{"formula": "EuMn2P2", "sg": "P-3m1", "xc": "r2SCAN meta-GGA", "shortest Mn–P bond length [Å]": 2.40, "shortest Eu–P bond length [Å]": 3.00}
{"formula": "LaCd3P3", "sg": "P6_3/mmc, no. 194", "xc": "r2SCAN meta-GGA", "shortest Cd–P bond length [Å]": 2.49, "shortest La–P bond length [Å]": 3.01}
{"formula": "PdRh2Te6", "sg": "P-31m", "xc": "r²SCAN+rVV10", "shortest Rh–Te bond length [Å]": 2.65, "shortest Pd–Te bond length [Å]": 2.71}
{"formula": "CaIn6Bi2", "sg": "C2/m, no. 12", "xc": "r²SCAN+rVV10", "closest In–In contact distance [Å]": 2.92, "shortest In–Bi bond length [Å]": 3.07, "shortest Ca–In bond length [Å]": 3.20}